Simulation summary

zinc-blende ZnS(110), with one H2S for each top Zn, a third of them split into SH and H, band of the S-H stretch of hydrogen-bonded SH2 bonded to Zn (the lower in wavenumber of 2 such; one mode per cell) at the reacting site after the step S-H* + MoO2Cl2 → S-MoO2Cl* + HCl, 1.2 nm² cell by r2SCAN+rVV10 (remark: not checked against measurements; the product may have lower forms) => infrared intensity (per cell, field normal to the surface) 24 km/mol
amorphous indium gallium oxide with an atomic In:Ga ratio of 1:2, O atom (bonded to 2 In and 2 Ga; 3.84 Å from the defect) at an O vacancy with one H 3.4 Å away (charge +1; as H on metal; the missing O was bonded to 1 In and 3 Ga; the metals nearest to the vacant site are Ga at 1.8 Å, Ga at 2.0 Å, Ga at 2.2 Å, In at 2.7 Å and Ga at 3.3 Å) by HSE06 on r2SCAN geometries (remark: such values missed their lab check; a learned potential made the glass) => quadrupole coupling C_Q of ¹⁷O -1.60 MHz
anatase (titanium dioxide), F_O-N_O associate, charge +1, spin 1/2, about Cs symmetry, nucleus: O with 3 Ti at 1.92 to 2.00 Å, 3.05 Å from the atom with the most spin, mean of 2 alike by HSE06 (remark: this charge is never the stable one) => isotropic ¹⁷O hyperfine coupling a -2.41 MHz, axial ¹⁷O hyperfine coupling b (A∥ = a + 2b) -2.13 MHz, quadrupole coupling eQVzz/h of ¹⁷O 1.28 MHz, field-gradient asymmetry η 0.66, net spin on the atom (in its Voronoi cell) 0.013 electrons, net p spin on the atom (in its PAW sphere) 0.010 electrons
HCOOH* dissociation to COOH* and H* on the Ir(111) surface at a Cp precoverage of 1.9 nm⁻², simulation cell of 1.61 nm² in the surface plane by r2SCAN+rVV10//rev-vdW-DF2 (remark: the same calculation in rev-vdW-DF2 missed its lab check on clean surfaces' barriers; the layer has a lower arrangement that the search missed; the clean surface's cell may differ in width) => energy of the transition state less that on the clean surface, both relative to the gas -0.01 eV
isolated Sb adatom at a close-packed step edge of Au(100) by RPBE (remark: not checked against measurements) => adsorption energy at the step's foot, from the free atom (negative if bound) -2.936 eV
amorphous phase of InGaZnO₄ (3 K/ps quench), Ga atom (bonded to 4 O; 3.88 Å from the defect) at an O vacancy with one H 2.3 Å away (charge -1; as H on metal; the missing O was bonded to 2 In and 1 Ga; the metals nearest to the vacant site are Ga at 1.4 Å, In at 1.8 Å, In at 2.2 Å, Ga at 3.3 Å and Zn at 3.5 Å) by LAK on r2SCAN geometries (remark: such values missed their lab check; a learned potential made the glass; metals trap two of the electrons, and in HSE06 such forms are almost never as stable as charge +1) => quadrupole coupling C_Q of ⁷¹Ga -13.6 MHz
silicon, Se_Si-Fᵢ associate, charge 0, spin 1/2, about Cs symmetry, nucleus: F with 1 Si at 1.62 Å, part of the defect, 3.13 Å from the atom with the most spin by r2SCAN on HSE06 geometries (remark: probably depends on the cell's size; sensitive to the k-mesh; in a test radical the isotropic part was over 25% off the all-electron value) => isotropic ¹⁹F hyperfine coupling a 22.5 MHz, axial ¹⁹F hyperfine coupling b (A∥ = a + 2b) 3.85 MHz
cyclo[CCHCHCHCHCH] adsorbed on Si/Ti-terminated C54-TiSi2(131) (axes a < b < c) by RPBE//rev-vdW-DF2 (remark: the same calculation in rev-vdW-DF2 missed its lab check) => formation energy (against CH4(g) and H2(g)) 7.29 eV
borosilicate glass with four B to 15 Si (modelled as Si30B8O72), reaction Si-O + HCl → Si-Cl + H-O of one molecule with one Si-O bond, at one 1.62 Å bond picked for a low transition state, with the attacked Si bonded to 4 O, and the leaving O to 2 Si at an angle of 127° to the bond, at the transition state by r2SCAN+rVV10 (remark: the glass is a bond-switching model) => Bader charge of the attacked Si 3.22 e, Bader charge of the leaving O -1.55 e, Bader charge of the molecule's Cl -0.71 e, Bader charge of the transferred H 0.66 e
zinc oxide, Cu_Zn-Ga_Zn associate, charge +1, spin 1/2, about C1 symmetry, nucleus: Cu with 4 O at 1.91 to 2.20 Å, part of the defect and with the most spin by DD-PBE0 on HSE06 geometries (remark: not checked against measurements) => quadrupole coupling eQVzz/h of ⁶³Cu 121 MHz
aluminum nitride, point defect Niᵢ, q = +1, 1 unpaired spin by HSE06 => distance from Ni to N (the 2 nearest N) 1.98 Å, stretching force constant between Ni and N (the 2 nearest N) 8.1 eV/Å², distance from Ni to N (the 3rd nearest N) 2.00 Å, stretching force constant between Ni and N (the 3rd nearest N) 8.3 eV/Å², distance from Ni to Al (the 2 nearest Al) 2.25 Å, stretching force constant between Ni and Al (the 2 nearest Al) 7.9 eV/Å²
the reaction SiI2CH3* → CH3* + SiI2* on Si-terminated Mo5Si3(110) by r2SCAN+rVV10//rev-vdW-DF2 (remark: not checked against measurements) => reaction energy (each species adsorbed separately) -0.27 eV
gallium vacancy near the heterointerface of pseudomorphic In₀.₅Ga₀.₅As grown on InP(001), 5.2-Å depth into In₀.₅Ga₀.₅As relative to interface 1, bonded to 4 As atoms by HSE06 (remark: one site in one model; the defect moves or rebonds away from this site; a broken-symmetry spin state; this method missed its lab check) => effective correlation energy U (charge -1) -0.31 eV
sphalerite-type GaN with As on 2.08% of the anion positions, variable-cell relaxation to zero stress, Ga₄₈N₄₇As supercell by r2SCAN+rVV10 (remark: not checked against measurements) => energy relative to the wurtzite phase 10.6 meV per formula unit
rhodium (Fm3̄m), cleavage through a sheet of interstitial H in the (111) plane, H coverage 8.0 atoms nm⁻² or 1 per 2 primitive 1×1 cells of the plane, no net cell charge, cut through a 2.19 Å interlayer gap, H embedded in the bulk before separation by r2SCAN => Bader charge of H -0.08 e, shortest H-Rh distance 1.946 Å, expansion normal to the sheet 0.12 Å
ruthenium monosilicide (Pm3̄m), point defect Y_Ru by RPBE on r2SCAN geometries (remark: not checked against measurements; may not be converged with the cell's size) => solution energy (against bulk Y and bulk Ru) 3.39 eV
α-alumina (R3̄c), C_O-Ca_Al associate, charge 0, spin 1/2, about C1 symmetry, nucleus: Al with 5 O at 1.85 to 1.99 Å and 1 C at 2.14 Å, 2.14 Å from the atom with the most spin by r2SCAN on HSE06 geometries (remark: this charge is never the stable one) => quadrupole coupling eQVzz/h of ²⁷Al -2.99 MHz, net spin on the atom (in its Voronoi cell) 0.045 electrons
F-terminated amorphous HfO₂ (6.7 F nm⁻²), C atom (bonded to 2 O) of intact adsorbed CO2, at a coverage of 0.84/nm² by HSE06 ΔSCF on r2SCAN+rVV10 geometries (remark: its lab check passed, but had no case like this; one small patch, and a learned potential made the glass; the surface is metastable, as it has a lower form; a bond of the surface opens; less sure, as electrons probably drifted into a level that the hole pulls down) => core-level C 1s binding energy (from the vacuum level of the adsorbate-free surface, calibrated to one measured line) 297.54 eV
bare Ge(111), with adatoms and rest atoms (2×2), etch step SF4(g) → F (on 1 Ge) + SF3 (on 1 Ge) (SF4 breaking its S-F bond), periodic slab with a lateral area of 1.66 nm² by RPBE//r2SCAN+rVV10 (remark: not checked against measurements) => adsorption energy before reaction (negative if bound) 0.04 eV, reaction energy (from the separated reactants to the product) -1.48 eV
amorphous In-Ga oxide (In:Ga = 1:5), O atom (bonded to 1 In and 2 Ga at 1.82 to 2.21 Å) (the 3rd highest in coupling of 3 such), defect-free, quenched sample 6 by r2SCAN with semicore states (remark: such values missed their lab check; a learned potential made the glass) => quadrupole coupling C_Q of ¹⁷O 4.29 MHz
a single H adatom on bare RuAl(110) by RPBE (remark: not checked against measurements) => adsorption energy from the free atom (negative if bound) -2.813 eV
the reaction SiH4* → SiH3* + H* on Mo(110) precovered with 2.7 N(CH3)2 per nm², 1.12 nm² cell by optB88-vdW//rev-vdW-DF2 (remark: the same calculation in rev-vdW-DF2 missed its lab check on clean surfaces' barriers; the clean surface's value is doubtful) => energy of the transition state less that on the clean surface, both relative to the gas -0.08 eV
HZO (Pc), Al_Hf-La_Zr associate, polar orthorhombic phase, Hf and Zr in alternate (001) planes, charge -1, spin 1/2, about C1 symmetry, nucleus: O with 1 Hf at 2.11 Å, 1 O at 2.11 Å and 2 Zr at 2.14 to 2.18 Å, 2.11 Å from the atom with the most spin by r2SCAN on HSE06 geometries (remark: this charge is never the stable one; in a test radical the isotropic part was over 25% off the all-electron value) => isotropic ¹⁷O hyperfine coupling a -92.2 MHz, axial ¹⁷O hyperfine coupling b (A∥ = a + 2b) -73.8 MHz
magnesium aluminate (Fd3̄m), spinel structure, uniaxial tension along [100], other stresses relaxed by RPBE => true tensile stress (at 1% tensile strain) 1.49 GPa, true tensile stress (at 2.5% tensile strain) 3.77 GPa, true tensile stress (at 5% tensile strain) 7.49 GPa, true tensile stress (at 7.5% tensile strain) 11.0 GPa, true tensile stress (at 10% tensile strain) 14.0 GPa, true tensile stress (at 12.5% tensile strain) 16.4 GPa
alpha-cristobalite SiO₂ (101) surface carrying 4.9 × 10¹⁴ single silanols/cm², band of the O-H stretch of OH bonded to Mg and Si (one mode per cell) at the reacting site after the step Mg-O-H* + HfCl4 → Mg-O-HfCl3* + HCl (earlier: MgCp2 binds at O-H and loses Cp as CpH, then H2O replaces the grafted group's Cp with OH, releasing CpH), lateral cell size 1.6 nm² by PBEsol (remark: not checked against measurements; the product may have lower forms) => infrared intensity (per cell, field normal to the surface) 1.6 km/mol
heavily Mg-doped 4H-SiC (P6_3mc) with 6.25% substitution on the Si sublattice (3.0×10²¹ cm⁻³), neutral dopant in a periodic supercell, quasi-cubic site with 4 C neighbors, undoped r2SCAN lattice parameters, 3m site symmetry, without SOC by HSE06 on r2SCAN geometries (remark: not checked against measurements; another form is close in energy, and other methods may prefer it) => magnetic moment per dopant 2 μB, magnetic moment on Mg 0.09 μB, magnetic moment on Mg's neighbors 0.98 μB
Cl on O's site in amorphous Ga-Zn oxide (Ga:Zn = 1:1) by r2SCAN (remark: a learned potential made the glass; not checked against measurements) => standard deviation over sites of the Fermi level, counted upwards from the conduction band minimum, at which the ion takes two electrons and parts into a neutral O vacancy and a distant ion (charge +1) 0.36 eV
amorphous gallium zinc oxide with an atomic Ga:Zn ratio of 1:2, O atom (bonded to 1 Ga and 2 Zn at 1.83 to 2.00 Å), undefected host, quenched structure no. 6 by LAK on r2SCAN geometries (remark: such values missed their lab check; a learned potential made the glass) => quadrupole coupling C_Q of ¹⁷O 4.49 MHz
a-Si₃N₄ with 4.3 NH₂ sites and 4.3 NH sites per nm² of surface, C atom (in a molecule with no bond to the surface; bonded to 2 O and C) of intact adsorbed acetic acid, at a coverage of 0.86/nm² by r2SCAN ΔSCF on r2SCAN+rVV10 geometries (remark: not checked against measurements; one small patch, and a learned potential made the glass; the surface is metastable, as it has a lower form) => initial-state part of the C 1s shift (relative to C bonded to 2 O and C in gaseous AcOH) -0.74 eV
OH-covered β-Ga₂O₃(010) (terminal hydroxyl density 5.8 nm⁻², bridging hydroxyl density 5.8 nm⁻²), Zn atom (in HOZn; bonded to O, and to 3 O of the surface) of the adsorbed product of the step O-ZnEt* + H2O → O-Zn(OH)* + C2H6 (earlier: ZnEt2 binds at O-H and loses Et as C2H6), at a coverage of 0.73/nm² by PBEsol ΔSCF on r2SCAN+rVV10 geometries (remark: not checked against measurements; the product may have lower forms) => core-level Zn 2p3/2 binding-energy shift (relative to Zn bonded to 2 C in gaseous ZnEt2) -1.30 eV
a free-standing (001) film of 2 cation layers cut from monoclinic (P21/c) ZrO2, with 2 × (O replaced by 2 F) on each face per 27 Å² cell by r2SCAN on r2SCAN+rVV10 geometries (remark: not checked against measurements; the bare film is only metastable) => energy change from the bare film (per O replaced by 2 F, taking up HF and giving off H2O, negative if favorable) -2.453 eV
4H-silicon carbide, P_C-Hᵢ associate, at the h site of C, total magnetic moment 0 μ_B for q = +2 and 1 μ_B for q = +1, metastable configuration for q = +2 by r2SCAN (remark: one charge is never the lowest (negative U); the pair isn't bound at some charges; one vibration describes it poorly; from an extrapolated curve; such barriers missed their lab check, and real ones can be far lower) => classical capture barrier from the configuration-coordinate curves (electron capture at charge +2) 0.01 eV, Marcus capture barrier (electron capture at charge +2) 0.00 eV, Marcus capture barrier (hole capture at charge +1) 0.03 eV